DFT results

crystal, symmetry, functional, result
Cs₂NaPuCl₆, "Fm3̄m, #225", r2SCAN+U, unsigned quadrupole coupling constant (QCC) of Na 0.194 MHz; max. NQR freq. (Na) 0.097 MHz; Cl-site V_zz 3.32 ×10²¹ V/m²; electric field gradient asymmetry η at the chlorine nucleus 0.04; unsigned quadrupole coupling constant (QCC) of Cl 6.55 MHz; max. NQR freq. (Cl) 3.28 MHz
C9H7Cl2NO, P-1, r2SCAN+rVV10, unsigned quadrupole coupling constant (QCC) of N 1.23 MHz; max. NQR freq. (N) 0.946 MHz
NiMn₂Te₄, "C2/m, #12", DFT (r2SCAN), unsigned quadrupole coupling constant (QCC) of Mn 2.73 MHz; max. NQR freq. (Mn) 0.795 MHz
Ba₂Pd₃ZnGe₄, "P4̄m2, #115", DFT (r2SCAN), unsigned quadrupole coupling constant (QCC) of Zn 0.685 MHz; max. NQR freq. (Zn) 0.206 MHz
BaPdRuO₆, "P312, #149", DFT (r2SCAN), unsigned quadrupole coupling constant (QCC) of Ru 68.1 MHz; max. NQR freq. (Ru) 18.7 MHz; O-site V_zz -8.27 ×10²¹ V/m²; electric field gradient asymmetry η at the oxygen nucleus 0.77; unsigned quadrupole coupling constant (QCC) of O 5.12 MHz; max. NQR freq. (O) 1.41 MHz
MgI₂·H₂O, "Pnma, #62", r2SCAN+rVV10, unsigned quadrupole coupling constant (QCC) of O 9.96 MHz; max. NQR freq. (O) 2.80 MHz
CuMnBr₆, "C2/m, #12", r2SCAN+U+rVV10, unsigned quadrupole coupling constant (QCC) of Mn 18.0 MHz; max. NQR freq. (Mn) 5.40 MHz
Sc₂Ir₂Ga, "Immm, #71", DFT (r2SCAN), unsigned quadrupole coupling constant (QCC) of Ga 67.8 MHz; max. NQR freq. (Ga) 35.9 MHz
BiCrSe₃, "P2₁/m, #11", r2SCAN+rVV10, unsigned quadrupole coupling constant (QCC) of Cr 2.49 MHz; max. NQR freq. (Cr) 1.37 MHz
Rb₂BePo₂, "Ibam, #72", r2SCAN+rVV10, unsigned quadrupole coupling constant (QCC) of Be 0.046 MHz; max. NQR freq. (Be) 0.023 MHz; Po-site V_zz -39.0 ×10²¹ V/m²; electric field gradient asymmetry η at the polonium nucleus 0.20
Sr₂AlUS₆, "P2₁/c, #14", DFT (r2SCAN), unsigned quadrupole coupling constant (QCC) of Al 1.66 MHz; max. NQR freq. (Al) 0.479 MHz
La₃CoCu, "P1̄, #2", DFT (r2SCAN), unsigned quadrupole coupling constant (QCC) of Cu 36.6 MHz; max. NQR freq. (Cu) 19.3 MHz
Mg4Rh3Zn, I4/mmm, DFT (r2SCAN), unsigned quadrupole coupling constant (QCC) of Zn 7.10 MHz; max. NQR freq. (Zn) 2.13 MHz
NH₄Co(HCO₂)Cl₂, "C2/c, #15", r2SCAN+U+rVV10, unsigned quadrupole coupling constant (QCC) of O 7.00 MHz; max. NQR freq. (O) 1.94 MHz; Cl-site V_zz -5.65 ×10²¹ V/m²; electric field gradient asymmetry η at the chlorine nucleus 0.13; unsigned quadrupole coupling constant (QCC) of Cl 11.2 MHz; max. NQR freq. (Cl) 5.60 MHz
bismuth oxyfluoride, "Pbcm, #57", DFT (r2SCAN), unsigned quadrupole coupling constant (QCC) of O 1.13 MHz; max. NQR freq. (O) 0.326 MHz; F-site V_zz -3.20 ×10²¹ V/m²; electric field gradient asymmetry η at the fluorine nucleus 0.27
Cs2CoPt2Se4, Fmmm, r2SCAN+rVV10, unsigned quadrupole coupling constant (QCC) of Co 113 MHz; max. NQR freq. (Co) 24.1 MHz; Se-site V_zz -11.8 ×10²¹ V/m²; electric field gradient asymmetry η at the selenium nucleus 0.79
RbErZnTe₃, "Cmcm, #63", r2SCAN+rVV10, unsigned quadrupole coupling constant (QCC) of Zn 7.76 MHz; max. NQR freq. (Zn) 2.18 MHz
C₁₀H₁₄Cl₆Ga₂S₂, "C2/c, #15", r2SCAN+rVV10, unsigned quadrupole coupling constant (QCC) of S 28.8 MHz; max. NQR freq. (S) 15.4 MHz
Ba₂Sr₂Pd, "P4/mmm, #123", DFT (r2SCAN), unsigned quadrupole coupling constant (QCC) of Pd 38.1 MHz; max. NQR freq. (Pd) 11.4 MHz
GaAsO₃, "Pcca, #54", DFT (r2SCAN), unsigned quadrupole coupling constant (QCC) of As 201 MHz; max. NQR freq. (As) 107 MHz
CsAgMoCl₆, "P312, #149", r2SCAN+U+rVV10, unsigned quadrupole coupling constant (QCC) of Cl 21.5 MHz; max. NQR freq. (Cl) 11.5 MHz
LaMgMnGe₂, "I4̄m2, #119", DFT (r2SCAN), unsigned quadrupole coupling constant (QCC) of Mg 0.569 MHz; max. NQR freq. (Mg) 0.171 MHz; Mn-site V_zz -1.20 ×10²¹ V/m²; electric field gradient asymmetry η at the manganese nucleus 0.00; unsigned quadrupole coupling constant (QCC) of Mn 9.55 MHz; max. NQR freq. (Mn) 2.86 MHz
Co₂NiZn, "P4mm, #99", DFT (r2SCAN), unsigned quadrupole coupling constant (QCC) of Zn 5.39 MHz; max. NQR freq. (Zn) 1.62 MHz
Li₂AcInS₄, "I4̄2m, #121", DFT (r2SCAN), unsigned quadrupole coupling constant (QCC) of In 14.5 MHz; max. NQR freq. (In) 2.41 MHz; Ac-site V_zz -2.22 ×10²¹ V/m²; electric field gradient asymmetry η at the actinium nucleus 0.00; S-site V_zz 7.53 ×10²¹ V/m²; electric field gradient asymmetry η at the sulfur nucleus 0.41